Crystal; Symmetry; Method; Result
Bi2NiO2F4; I4/mmm; r2SCAN; "maximum on-site magnetic moment 1.66 μ_B; spontaneous magnetization 0.00 T; E(lowest non-FM order) − E(FM) -98 meV per magnetic atom"
NiCo₃V₂Si₂; Pn-3m; r2SCAN; "maximum on-site magnetic moment 1.21 μ_B; spontaneous magnetization 0.58 T; spin polarization ratio at the Fermi energy (absolute value) 42 %; E(lowest non-FM order) − E(FM) 66 meV per magnetic atom"
GdLaO₂Cl₂; P4mm; r2SCAN; "maximum on-site magnetic moment 6.86 μ_B; spontaneous magnetization 0.00 T; E(lowest non-FM order) − E(FM) -1 meV per magnetic atom"
Pd₂Gd₄Rb₂O₉; C2/m; r2SCAN; "maximum on-site magnetic moment 6.85 μ_B; spontaneous magnetization 0.00 T; E(lowest non-FM order) − E(FM) -3 meV per magnetic atom"